Q: What does DFT-HSE06 give for CuInGeS4 in I-4, No. 82?
A: The calculated bandgap is 2.55 eV.

Task: estimate the DFT-r2SCAN result for HfTiSe2Te2 in P3m1, No. 156 (at 1.5 GPa).
Answer: density of states within about 0.2 eV of the Fermi energy 0.264 states/eV per atom

Q: What does HLE16 give for K3SbO4 in Imm2, No. 44?
A: The effective mass of electrons is 0.81 m0.

Task: estimate the optB88-vdW result for Cu2Ge3Se5 in R-3m.
Answer: calculated bandgap 0.00 eV

Task: estimate the DFT-r2SCAN result for Sr2SiO4 in I4/mmm.
Answer: mean atomic volume 12.0 Å³/atom

Task: estimate the r²SCAN+rVV10 result for Nb2CoAl4 in Cm, No. 8 (remark: doubtful: it includes the strain energy of another functional's geometry).
Answer: heat of formation -0.26 eV atom⁻¹

Task: estimate the DFT-r2SCAN result for HfPd2 in I4/mmm.
Answer: bulk modulus K 174 GPa

Task: estimate the HSE06+D3(BJ) result for C2N2S2Se in Pnma, No. 62.
Answer: calculated smallest direct gap 3.510 eV

Task: estimate the r²SCAN+D3(BJ) result for W3TaS2Se4Te2 in P3m1, No. 156 (P3m1 order with 4% unlike pairs).
Answer: heat of formation -0.60 eV atom⁻¹

Task: estimate the r²SCAN-L result for SrZrN2 in I-42d, No. 122.
Answer: effective mass of electrons 0.57 m0

Q: What does SCAN give for 6H-zinc(II) sulfide?
A: The calculated smallest direct gap is 2.589 eV.
In experiments on it, the band gap is 3.84 eV (6H).

Q: What does DFT-PBEsol give for cubic K2LiAlH6?
A: The heat of formation is -0.31 eV atom⁻¹.

Q: What does HSE06+D3 give for Ge2S3H2 in R-3, No. 148 (at 4.5 GPa)?
A: The calculated bandgap is 3.05 eV.

Q: What does WC give for PbTeWO6 in P3, No. 143?
A: The effective mass of electrons is 1.10 m0.

Task: estimate the r²SCAN+rVV10+SOC result for RuCoNi2Si8 in R-3m, No. 166 (at 6 GPa).
Answer: density of states within about 0.4 eV of the Fermi energy 0.234 states/eV per atom

Q: What does MACE-MPA-0 (machine-learned potential) give for CsErS2 in R-3m, No. 166?
A: The mean atomic volume is 28.9 Å³/atom.